CaY4Pd2Bi (I4/mcm, #140), H_i | DFT (r2SCAN) | H binding energy (one added atom) 1.13 eV | relaxation volume Ω_rel of an interstitial hydrogen atom 0.3 Å³ | change in total magnetization of the cell upon insertion of one H atom 0.00 μB
AcIr4B4 (P42/n, #86), H_i | DFT (PBEsol) | H binding energy (one added atom) -0.66 eV | relaxation volume Ω_rel of an interstitial hydrogen atom 3.0 Å³ | change in total magnetization of the cell upon insertion of one H atom 0.00 μB
ThV2Al20 (Fd-3m, #227), H_i | DFT (r2SCAN) | H binding energy (one added atom) -0.48 eV | relaxation volume Ω_rel of an interstitial hydrogen atom 3.2 Å³ | change in total magnetization of the cell upon insertion of one H atom 0.00 μB
TiTa2B6 (P6/mmm), interstitial H | DFT (r2SCAN) | H binding energy (one added atom) -2.43 eV | relaxation volume Ω_rel of an interstitial hydrogen atom 2.6 Å³ | change in total magnetization of the cell upon insertion of one H atom 0.00 μB